LuAlMgO$_4$ (I4mm) was studied in DFT (PBEsol), where its reciprocal of the direction-averaged inverse hole effective mass equals 1.138 m_0.